Q: What does DFT (r2SCAN) give for a missing Si atom near the SiO2/4H-SiC(1-100) interface (in 4H-SiC, 3.8 Å from interface 2, site coordinated by 4 C) (remark: one site in one model; a metastable level in HSE06; the defect moves or rebonds away from this site; the same calculation in HSE06 missed its lab check)?
A: The transition level above valence band of 4H-SiC (0/-1) is 1.52 eV.